DFT results

Task: estimate the DFT-PBEsol result for Ta4SnC2Te [P-6m2].
Answer: atomic volume 16 Å3/atom

Task: estimate the evGW0@r²SCAN result for B2SbAs [Cm, No. 8].
Answer: computed minimum direct energy gap 1.296 eV